DFT results

r²SCAN+rVV10 shifted to the HSE06 gap gives tetragonal K3MgCl5 (space group I4/mcm, no. 140) a refractive index at long wavelengths of 1.60, an electronic permittivity of 2.56, a refractive index at 589 nm of 1.62, a birefringence at long wavelengths of 0.003, a birefringence at 589 nm of 0.003 and a Abbe number of 50.
r²SCAN+rVV10 shifted to the HSE06 gap gives La3PSe6 (space group Cmc21) a refractive index at long wavelengths of 2.63, an electronic permittivity of 6.93, a refractive index at 589 nm of 2.95, a birefringence at long wavelengths of 0.065, a birefringence at 589 nm of 0.011 and an onset of direct absorption at 1 per μm of 2.34 eV.